Calculated properties

| formula | system | method | remark | result |
|---|---|---|---|---|
| a 5-layer stack of BN in Ab Bc Ab Ba Cb stacking | sites lettered from the bottom, anions in capitals | rev-vdW-DF2 with spin-orbit coupling | not checked against measurements | mean electrostatic potential at the atomic positions in layer 2 referenced to that in layer 1 (bottom layer counted first) 157.0 mV; mean electrostatic potential at the atomic positions in layer 3 referenced to that in layer 2 (bottom layer counted first) -130.9 mV; mean electrostatic potential at the atomic positions in layer 4 referenced to that in layer 3 (bottom layer counted first) -8.2 mV; mean electrostatic potential at the atomic positions in layer 5 referenced to that in layer 4 (bottom layer counted first) -161.0 mV |
| few-layer WS₂ (5 layers, stacking order AbA-BcB-AbA-BaB-AcA) | stacking sequence read from the bottom up, capital letters denote anions | optB86b-vdW | not checked against measurements | mean electrostatic potential at the atomic positions in layer 2 referenced to that in layer 1 (bottom layer counted first) -48.8 mV; mean electrostatic potential at the atomic positions in layer 3 referenced to that in layer 2 (bottom layer counted first) 56.3 mV; mean electrostatic potential at the atomic positions in layer 4 referenced to that in layer 3 (bottom layer counted first) -0.1 mV; mean electrostatic potential at the atomic positions in layer 5 referenced to that in layer 4 (bottom layer counted first) -63.7 mV |
| 5-layer stack of WSe2 in AbA BaB CbC BcB CbC stacking | stacking sequence read from the bottom up, capital letters denote anions | rev-vdW-DF2 with spin-orbit coupling | not checked against measurements | mean electrostatic potential at the atomic positions in layer 2 referenced to that in layer 1 (bottom layer counted first) 10.7 mV; mean electrostatic potential at the atomic positions in layer 3 referenced to that in layer 2 (bottom layer counted first) 51.0 mV; mean electrostatic potential at the atomic positions in layer 4 referenced to that in layer 3 (bottom layer counted first) 0.4 mV; mean electrostatic potential at the atomic positions in layer 5 referenced to that in layer 4 (bottom layer counted first) -9.3 mV |
| AbA BcB AbA BcB AbA polytype of 5-layer MoS₂ | stacking sequence read from the bottom up, capital letters denote anions | r²SCAN+rVV10 | not checked against measurements | mean electrostatic potential at the atomic positions in layer 2 referenced to that in layer 1 (bottom layer counted first) -45.4 mV; electron transfer into layer 2 from the underlying layer 1 1.68 ×10¹² cm⁻²; mean electrostatic potential at the atomic positions in layer 3 referenced to that in layer 2 (bottom layer counted first) 54.3 mV; electron transfer into layer 3 from the underlying layer 2 -1.80 ×10¹² cm⁻²; mean electrostatic potential at the atomic positions in layer 4 referenced to that in layer 3 (bottom layer counted first) -54.3 mV; electron transfer into layer 4 from the underlying layer 3 1.80 ×10¹² cm⁻² |